First-principles data

Formula  System  Theory  Remark  Result
Pca2_1 ZrO2 (100) slab in vacuum (5 cation layers)  polar axis: c, adsorbates: none  one-shot HSE06 on r2SCAN+rVV10 orbitals and geometries  this method missed its lab check; it may have no barrier to the lower form; only metastable; the k-mesh can miss a band edge  mean bulk-based ionization potential (IP) of the top and bottom surfaces 8.52 eV
Pca2_1 Hf0.5Zr0.5O2 (111) slab in vacuum (8 cation layers)  polar axis [001], Hf planes alternating with Zr planes, adsorbed F⁻ (positive face) and F on O sites (negative face), each at a coverage of 1 per 45 Å²  one-shot HSE06 on r2SCAN+rVV10 orbitals and geometries  this method missed its lab check; the k-mesh can miss a band edge  ionization energy from the bulk VBM at the positive polar surface 8.52 eV; ionization energy from the bulk VBM at the negative polar surface 7.81 eV
Pca2_1 HfO2 (110) slab in vacuum (8 cation layers)  top and bottom surfaces each losing 1 O per 36 Å² cell and gaining 2 F per O lost, polar direction c  r2SCAN+rVV10  not checked against measurements; the k-mesh can miss a band edge  ionisation potential averaged over the two faces 8.15 eV; electron affinity referenced to the mean vacuum level of the two surfaces 3.39 eV; computed band gap (counting any surface states) 4.76 eV